First-principles data

Ge3C (space group R-3m), +2.4% isotropic strain within the (0001) plane by MACE-MPA-0 (machine-learned potential) => lowest zone-center optical phonon frequency (negative if imaginary) 37.24 cm^-1
AlInSc3N5 (space group I4mm) by PET-MAD-S 1.6 (machine-learned potential) => lowest zone-center optical phonon frequency (negative if imaginary) -151.9 cm^-1
Zn3MgS2Se2 (space group R3m), uniaxially strained by -0.5% along [0001] by r²SCAN => lowest zone-center optical phonon frequency (negative if imaginary) 45.90 cm^-1, average ε∞ 5.367, n∞ (orientational average) 2.317, ne − no -0.017
Zn2Cd3STe4 (space group Cm) by HISS => lowest zone-center optical phonon frequency (negative if imaginary) 37.14 cm^-1
TaRb2SCl5 (space group I4mm) by PET-OMAD-S (machine-learned potential) => lowest zone-center optical phonon frequency (negative if imaginary) 18.18 cm^-1
NaLiAg2HfS4 (space group P-42m), +1% biaxial strain in the (001) plane by GGA-PBEsol => lowest zone-center optical phonon frequency (negative if imaginary) 44.28 cm^-1, average ε∞ 4.500, n∞ (orientational average) 2.121, ne − no -0.224
NbTlBa2O6 (space group I4/m) by r²SCAN => lowest zone-center optical phonon frequency (negative if imaginary) 27.20 cm^-1, average ε∞ 5.117, n∞ (orientational average) 2.262, ne − no 0.011
K2PbSnBi2 (space group P3m1) by r²SCAN => lowest zone-center optical phonon frequency (negative if imaginary) 26.36 cm^-1
Xe (space group P6_3/mmc), 3 GPa by rVV10 => lowest zone-center optical phonon frequency (negative if imaginary) 40.70 cm^-1
SnCd2Te2Se2 (space group P2), 6 GPa by r²SCAN => lowest zone-center optical phonon frequency (negative if imaginary) 34.16 cm^-1
InAl2NAs2 (space group P3m1), -1.5% biaxial strain in the (0001) plane by r²SCAN => lowest zone-center optical phonon frequency (negative if imaginary) 57.84 cm^-1
SnZr2Mg (space group P4/mmm) by GGA-PBEsol => lowest zone-center optical phonon frequency (negative if imaginary) 134.9 cm^-1
A15 AuV3 (space group Pm-3n), -1.6% isotropic strain within the (110) plane by r²SCAN => lowest zone-center optical phonon frequency (negative if imaginary) 79.18 cm^-1
InNbO4 (space group P2/c), at 2 GPa by GGA-PBEsol => lowest zone-center optical phonon frequency (negative if imaginary) 116.8 cm^-1
AuIn3As4 (space group I-42m) by HSE06 => lowest zone-center optical phonon frequency (negative if imaginary) 45.56 cm^-1
Mg4PbSiO8 (space group P3m1) by GGA-PBEsol => lowest zone-center optical phonon frequency (negative if imaginary) 64.50 cm^-1, average ε∞ 3.659, n∞ (orientational average) 1.913
TlRb2I3 (space group Immm), -0.75% isotropic strain within the (001) plane by GGA-PBEsol => lowest zone-center optical phonon frequency (negative if imaginary) 25.89 cm^-1
Ga3InAs2Sb2 (space group R3m) by r²SCAN => lowest zone-center optical phonon frequency (negative if imaginary) 38.30 cm^-1
half-Heusler NiZrGe (space group F-43m), +3% (001) biaxial strain, out-of-plane dimension fixed by r²SCAN => lowest zone-center optical phonon frequency (negative if imaginary) 186.5 cm^-1
Rh9V2Hf (space group P-3m1), +1.6% (0001) biaxial strain, out-of-plane dimension fixed by r²SCAN => lowest zone-center optical phonon frequency (negative if imaginary) 72.74 cm^-1
In3Sn2 (space group P-3m1) by SOGGA11 => lowest zone-center optical phonon frequency (negative if imaginary) 48.87 cm^-1
BaIrNiGa (space group R3m) by HSE06 => lowest zone-center optical phonon frequency (negative if imaginary) 48.61 cm^-1
Heusler TiFe2Sn (space group Fm-3m) by MACE-MPA-0 (machine-learned potential) => lowest zone-center optical phonon frequency (negative if imaginary) 227.6 cm^-1
AlNiCo2 (space group P4/mmm), 12 GPa by r²SCAN => lowest zone-center optical phonon frequency (negative if imaginary) 202.8 cm^-1
MgKRbCl4 (space group I4mm) by r²SCAN => lowest zone-center optical phonon frequency (negative if imaginary) 61.08 cm^-1, average ε∞ 2.464, n∞ (orientational average) 1.570, ne − no -0.011
Al5InAs3Sb3 (space group P3m1) by r²SCAN => lowest zone-center optical phonon frequency (negative if imaginary) 34.70 cm^-1
PdTe (space group R3m) by GGA-PBEsol => lowest zone-center optical phonon frequency (negative if imaginary) 78.41 cm^-1
Au2SiS3 (space group Cmc2_1) by GGA-PBEsol => lowest zone-center optical phonon frequency (negative if imaginary) 31.87 cm^-1, average ε∞ 6.810, n∞ (orientational average) 2.610
Ba2LuPO6 (space group Fm-3m), +1.6% biaxial strain in the (001) plane by PET-MAD-S 1.6 (machine-learned potential) => lowest zone-center optical phonon frequency (negative if imaginary) 140.3 cm^-1
AlRu2Nb (space group Fm-3m), +1.5% (001) biaxial strain, out-of-plane dimension fixed by PET-OMat-S (machine-learned potential) => lowest zone-center optical phonon frequency (negative if imaginary) 181.6 cm^-1
Al2Cd2Se5 (space group P-3m1) by rVV10 => lowest zone-center optical phonon frequency (negative if imaginary) 33.16 cm^-1
Mg2YSi2 (space group P4/mmm), +0.8% biaxial strain in the (001) plane by PET-OMAD-S (machine-learned potential) => lowest zone-center optical phonon frequency (negative if imaginary) 137.7 cm^-1